Computed values

Crystal & Space group & Method & Result \\
\hline
CaMg2Ag4 & I4/mmm & vdW-DF2 & ΔE$_{f}$ -0.33 eV atom⁻¹ \\
InTi$_{2}$HfB & P4/mmm & PET-OMat-S (machine-learned potential) & arithmetic mean of the Voigt and Reuss shear moduli 84.02 GPa; E$_{Hill}$ 204.9 GPa; elastic stiffness c11 255.2 GPa; elastic stiffness c12 61.13 GPa; elastic stiffness c13 45.50 GPa; elastic stiffness c33 281.3 GPa \\